First-principles data

Calculations on an Al-on-Ta substitution (site 1 of 2) in 4Hb-TaS2 (substituted fraction x = 1/12) with r2SCAN+D3(BJ) yield a lattice constant a of 3.356 Å, a cell parameter along the c axis of 23.69 Å, an average of the 6 shortest interatomic distances from the doping site of 2.387 Å and a relative variation of the volume per atom of 0.581 %.
With r2SCAN+D3(BJ), we obtain for Rh substituting for Mo in 3R-MoS2 in R3m (14.3% Rh) a lattice constant a of 3.200 Å, a cell parameter along the c axis of 18.15 Å, an average of the 6 shortest interatomic distances from the doping site of 2.381 Å and a relative variation of the volume per atom of 0.237 %.
Calculations on orthorhombic Mn2FeGe3 in Cmmm, no. 65 with r2SCAN yield a lattice constant a of 5.059 Å, a unit-cell parameter b of 8.613 Å, a cell parameter along the c axis of 4.095 Å, a ρ of 7.140 g cm⁻³, a mean nearest-neighbor separation of 2.496 Å and a mean bond length at the Mn site for 10-fold coordination of 2.511 Å.
Calculations on monoclinic CdSr4O5 in C2/m, no. 12 with r2SCAN yield a lattice constant a of 11.87 Å, a unit-cell parameter b of 3.599 Å, a cell parameter along the c axis of 8.776 Å, a ρ of 5.506 g cm⁻³, a mean nearest-neighbor separation of 2.501 Å and a conventional-cell β of 119.1 degrees.